Simulation summary

With PBEsol ΔSCF on HSE06 geometries, we obtain for a Ga atom (bonded to 3 N at 1.97 to 2.10 Å and 1 Ga at 2.67 Å; 1.8 Å from the defect's centre; 3.9 Å into the GaN from the interface at the N face (000-1) of GaN) at an N vacancy (charge -1; 3.6 Å into the GaN from the interface at the N face (000-1) of GaN) in a stack of pseudomorphic Al0.25Ga0.75N on GaN(0001) (remark: atoms' shifts narrowly missed their lab check; one small model of the interface; the alloy is an ordered stand-in) a core-level Ga 2p binding-energy shift (relative to the same atom without the defect) of -0.77 eV, an initial-state part of the Ga 2p shift (relative to the same atom without the defect) of -0.26 eV and a final-state (screening) part of the Ga 2p shift (relative to the same atom without the defect) of -0.51 eV.

Calculations on CH2CHNCH2(a) → CH2NCHCH(a) + H(a) on the Al-terminated (10-11) face of Ni2Al3 with r²SCAN+rVV10//rev-vdW-DF2 (remark: not checked against measurements) yield a reaction energy (each species adsorbed separately) of 0.31 eV.

Calculations on an O atom (bonded to 3 Ga; 3.02 Å from the defect) at interstitial H (charge -1; as a hydroxyl; nearest metals Ga at 2.4 Å, Ga at 2.6 Å, Zn at 2.7 Å, Ga at 3.0 Å and Ga at 3.2 Å) in amorphous Ga-Zn oxide (Ga:Zn = 5:1) with HSE06 on r²SCAN geometries (remark: such values missed their lab check; a learned potential made the glass; metals trap two of the electrons; includes a lasting rearrangement of the glass) yield a quadrupole coupling C_Q of ¹⁷O of 3.55 MHz.

Calculations on the point defect Os_Al in AlN (aluminum nitride) (defect charge -2, electron spin 3/2, point symmetry close to C_3v) with DD-PBE0 on HSE06 geometries yield a net spin on all the Al atoms of 0.37 electrons, a net spin on all the N atoms of 0.66 electrons and a net spin on all the Os atoms of 1.97 electrons.

Calculations on Cu on the Si site at the (114)[1-10] symmetric tilt grain boundary in C11b MoSi2 (area per solute atom of 0.81 nm²) with DFT-PBEsol (remark: not checked against measurements; the fracture surfaces are metastable) yield a Rice-Wang change in the work of separation per solute atom (negative if embrittling) (solute at its most stable site on either fracture surface) of 0.63 eV.

Calculations on the recoil ejection of F from the surface of initially adsorbate-free Mo(100) slab with F added at an areal density of 10.1 nm⁻² (topmost F, bonded to 2 Mo atoms of the slab, initial velocity along the outward normal, 0.79 nm² supercell, T = 0 K) with r²SCAN molecular dynamics (remark: this method missed its lab check on differences between elements' cohesive energies; the fragment may still share charge with the slab where its flight was stopped) yield a threshold recoil energy of 5.70 eV and a ratio of the threshold recoil energy to the frozen-atom removal energy of 1.04.

With DFT-PBEsol, we obtain for molybdenum atoms randomly occupying tantalum lattice sites in TaC (tantalum carbide) (Fm-3m, cubic) (24% of Ta sites, equivalent to 12.0 per 100 total lattice sites) a root-mean-square displacement of the atoms from their lattice sites of 0.06 Å and a largest principal strain against the perfect crystal at equal volume (in any cell, uncertain by up to 2 points) of 0.2 %.

Calculations on V_O + F near the interface of a-HfO2 on a-SiO2 (0.8 Å into the a-SiO2 from interface 1) with DFT-r2SCAN (remark: one site in one model; not checked against measurements) yield a binding energy (positive if bound) relative to a free F atom (charge +1 before and after) of 6.52 eV, a binding energy (positive if bound) relative to a free F atom (Fermi level at mid-gap of amorphous HfO2) of 5.05 eV and a binding energy (positive if bound) relative to a free F atom (Fermi level at the CBM of amorphous HfO2) of 2.83 eV.

Calculations on the reaction SiCl3* → SiCl2* + Cl* (further dissociation; following Si2Cl6 → SiCl3* + SiCl3*; the grafted Si is bonded to one O of the surface; SiCl3 = trichlorosilyl) on clean w-ZnO(10-10) (1.34 nm² slab cell) with RPBE//r²SCAN+rVV10 (remark: not checked against measurements) yield an activation barrier of 0.39 eV and a reverse barrier of 1.34 eV.

With PBEsol + harmonic transition-state theory on rescaled r²SCAN geometries and vibrations, we obtain for Br_i migration in Cu (copper) (Fm-3m, cubic) (Br displaces a lattice Cu atom and takes its site en route, Br2 pressure of 1 bar, dilute-solution approximation, compound formation neglected) (remark: not checked against measurements; the small cell strains the interstitial, raising its energy; the small cell strains the saddle, raising its energy; one saddle of the network is mostly a move of host atoms, with an assumed prefactor; one hop wasn't confirmed by a DFT saddle, so a barrier may be higher) a log10 of the permeability in atoms/(m s) (100 °C) of -59.4, a log10 of the permeability in atoms/(m s) (400 °C) of -24.9 and a log10 of the permeability in atoms/(m s) (800 °C) of -8.8.

With ωB97M-V//ωB97X-D3(BJ), we obtain for gaseous MoCl5(hmds) (name: (bis(trimethylsilyl)amido)pentachloromolybdenum) (remark: not checked against measurements) a vertical ionization energy of 9.65 eV.

With RPBE//r²SCAN+rVV10, we obtain for the reaction O-AlMeCl* + OH → O-AlCl(OH)* + Me (ligand's substitution by a radical; following O-H* + AlMe2Cl → O-AlMeCl* + CH4; the grafted Al is bonded to one O and one OH of the surface) on α-cristobalite SiO2(101) with single silanols (one OH per surface Si) at 4.9 per nm² (1.63 nm² slab cell) (remark: not checked against measurements; a barrierless path may exist; the saddle may be that of another motion) a transition-state energy (relative to the separated reactants) of -1.17 eV and a reverse barrier (from the adsorbed products) of 0.66 eV.

Calculations on In on Ga's site next to a vacancy of N in wurtzite GaN (P63mc) (in its lowest form at each charge) with DFT-HSE06 (remark: a charge isn't stable at this strain; not checked against measurements) yield a change in formation energy at +2% biaxial strain in the (001) plane (charge 0) of -81 meV.

Calculations on the point defect Li_Sc in cubic scandium oxide (substitutional site 8a, coordination number 6 with O ligands, mean bond length at the site 2.12 Å) with DFT-r2SCAN yield a unpaired electrons (charge +2) of 0.0, a unpaired electrons (charge -1) of 1 and a unpaired electrons (charge -2) of 0.0.

With DFT-PBEsol, we obtain for (Mg, Hf) co-doped layered hexagonal AlN with 16.7% Mg and 16.7% Hf on the cation sites, layers held flat (on a wurtzite-phase (0001) template at 0% epitaxial strain, single quasirandom Al32Mg8Hf8N48 supercell) (remark: not checked against measurements) a lattice constant a of 3.244 Å and a lattice constant c of 4.500 Å.

Calculations on the loss of one H atom from adsorbed NH3 to the Rh(111) surface, leaving NH2* and H*, at an oxygen precoverage of 11.9 atoms per nm² (simulation cell of 1.01 nm² in the surface plane) with RPBE//rev-vdW-DF2 (remark: not checked against measurements) yield a reaction energy (each species adsorbed separately) of 1.57 eV.

Calculations on PtAl2 (Fm-3m) (fluorite-type structure, in shear on (001) along [100], other stresses relaxed) with RPBE (remark: past the first instability in r2SCAN) yield a true shear stress (at 8.8% shear strain) of 2.85 GPa.

With r²SCAN molecular dynamics, we obtain for one impact of a neutral 50 eV Ar atom on bare (0001) surface of β-Si3N4 in a reconstructed form (incidence along the surface normal, lateral distance 0.67 Å to the N atom 0.5 Å below the top and 1.64 Å to the Si atom 0.9 Å below the top, slab temperature 0 K) (remark: one trajectory, not a mean) a greatest depth of the Ar (below the host's highest atom, negative above it) of 2.19 Å, a closest approach of the projectile to any N atom of 1.45 Å, a closest approach of the projectile to any Si atom of 1.95 Å, a greatest recoil energy of any of the slab's Si atoms of 4.02 eV and a greatest recoil energy of any of the slab's N atoms of 6.00 eV.

With LAK on r²SCAN geometries, we obtain for an H on metal at an O vacancy holding one H (charge +1) in amorphous phase of In-Ga-Zn-O with 3:2:1 cation stoichiometry (remark: such values missed their lab check, which had only other elements; a learned potential made the glass; some sites include a lasting rearrangement of the glass) a size of the quadrupole coupling C_Q of ²H (mean over the 6 sites where it's bonded to 1 In and 1 Ga) of 0.064 MHz.

Calculations on one He atom in amorphous SiOₓ with x = 1.5 (modelled as Si44O66) with r²SCAN on r²SCAN+rVV10 geometries (remark: not checked against measurements; the glass is a bond-switching model) yield a barrier to permeation (highest point of the easiest path through the glass, relative to the free gas, median over 5 cells) of 0.22 eV and a barrier to diffusion (highest point of the easiest path through the glass, relative to the lowest site, median over 5 cells) of 0.22 eV.

Calculations on the reaction H2* + I* → HI* + H* on Si-terminated HfSi(210) (axes b < c < a) with rev-vdW-DF2 yield a H-H distance in the transition state (breaking bond) of 1.67 Å, a H-I distance in the transition state (forming bond) of 1.70 Å, a magnitude of the transition state's imaginary frequency (rigid slab) of 50 cm-1, a net Bader charge on the adsorbate in the transition state of -0.56 e and a zero-point correction to the forward barrier of -0.11 eV.

With LAK with a full core hole on r²SCAN geometries, we obtain for an O atom (neighbours Ga at 1.82 Å (which has 4 O), Ga at 1.87 Å (4 O), In at 2.27 Å (6 O); 2.66 Å from the defect) at an O vacancy (charge +2; the missing O was bonded to 2 Ga and 1 Zn; nearest metals Ga at 2.5 Å, Zn at 2.7 Å, Ga at 2.7 Å, Ga at 2.9 Å and Ga at 3.1 Å) in amorphous phase of In-Ga-Zn-O with 1:2:1 cation stoichiometry (smeared by 1 eV, energy axis anchored to the peak position measured for ZnO) (remark: not checked against measurements; a learned potential made the glass) a peak cross-section of the O K-edge absorption (1st of 2 peaks) of 1.19 Mb and a peak cross-section of the O K-edge absorption (2nd of 2 peaks) of 0.93 Mb.

Calculations on Mo diffusing by the vacancy mechanism in NbAl3 (niobium trialuminide) (I4/mmm, tetragonal) (initial configuration Mo on Al site plus V(Al), ground-state pair has Mo shifted to the Nb site) with PBEsol on r²SCAN geometries (remark: not checked against measurements; the host rearranges differently round the pair and the lone vacancy) yield a solute-vacancy binding energy (positive if they attract) of 0.94 eV.

With DFT-r2SCAN, we obtain for the point defect Pt_i in cubic lanthanum oxide (remark: the guest may have taken a host atom's site) a Bader charge of the Pt atom (defect charge -2) of -1.11 e.

Calculations on the band of the antisymmetric Mo-O stretch of O bonded to Ga and Mo (mixed with the Ga-O stretch of O bonded to Ga and Mo; one mode per cell) at the reacting site after the step MoO2Cl2 → MoO2Cl* + Cl* on β-Ga2O3(010) with no adsorbed species (lateral cell size 1.4 nm²) with r²SCAN+rVV10 (remark: such values missed their lab check in r2SCAN+rVV10; other bonds also changed, which the equation doesn't show; the product may have lower forms) yield a harmonic wavenumber of 830 cm-1.

With r²SCAN+rVV10, we obtain for Re_3 on clean distorted-cubic TaN(100) (lowest-energy structure found, unreacted with the surface) (remark: this method missed its lab check; rests on an intact structure that is metastable against reacting with the surface; the slab's magnetism may be an artefact; a soft, vacancy-free slab, unlike the real crystal) a binding energy per atom against isolated adatoms (positive if bound) of 1.07 eV, an energy to detach one atom as an isolated adatom of 1.78 eV, an energy per atom relative to the bulk metal of 2.64 eV and a binding energy per atom against free atoms (positive if bound) of 5.32 eV.

Calculations on S_As–V_Ga in GaAs (gallium arsenide) (charge 0, spin 1, about Cs symmetry, nucleus: As with 4 Ga at 2.45 to 2.48 Å, 4.09 Å from the atom with the most spin, mean of 2 alike) with r²SCAN on HSE06 geometries (remark: the ground state is unsure) yield a quadrupole coupling eQVzz/h of ⁷⁵As of 14.3 MHz and a net spin on the atom (in its Voronoi cell) of 0.046 electrons.

Calculations on a Si vacancy near the SiO2/Si0.75Ge0.25(001) interface (Si0.75Ge0.25 strained to Si) (3.5 Å from interface 1 on the Si0.75Ge0.25 side) with DFT-r2SCAN (remark: one site in one model; one charge is only metastable; the defect moves or rebonds away from this site; a nearby site is lower; a lower state of another sort isn't counted; the same calculation in HSE06 missed its lab check) yield a transition level above valence band of Si0.75Ge0.25 (+2/+1) of -0.09 eV.

Calculations on C on B's site next to a vacancy of N in BN (F-43m) (charge +1, C3v symmetry, atom: the defect's C, with 3 N as neighbours) with HSE06 at r²SCAN's lattice yield a single-atom (Einstein) wavenumber (stiffest axis, with all other atoms held) of 950 cm-1.

Calculations on a 5-atom molybdenum nucleus on the clean α-MoO3(010) surface (no chemical reaction with the support) with rev-vdW-DF2 (remark: the same calculation in r2SCAN+rVV10 missed its lab check; an atom lies within the surface; a larger cell may hold a lower, longer shape) yield an energy of the heaped or upright form less the flat-lying form of -0.60 eV.

With harmonic transition-state theory on r²SCAN+rVV10//rev-vdW-DF2, we obtain for Ta(CH3)3Cl2(ads) → Ta(CH2)(CH3)2Cl2(ads) + H(ads) on Al3Ta(110) (Al termination, Cl precoverage 7.2 nm⁻²) (simulation cell of 1.4 nm² in the surface plane) (remark: the same calculation in rev-vdW-DF2 missed its lab check on clean surfaces' barriers; the layer has a lower arrangement that the search missed; the surface itself rearranges; counts from the reactant's rearranged layer; may include a further rebuilding of the surface; a lower path may have been missed; may be too fast, as any rise to the separated fragments isn't counted) a log10 of the reaction probability per collision from the gas (300 °C, if the layer doesn't block it) of -11.9.

Calculations on P on Si's site with added H near the interface of Si4O5N2 on Si(001) (3.5 Å into the Si from interface 1) with HISS (remark: one site in one model; not checked against measurements) yield a binding energy (positive if bound) relative to a free H atom (charge +1 before and after) of 0.95 eV.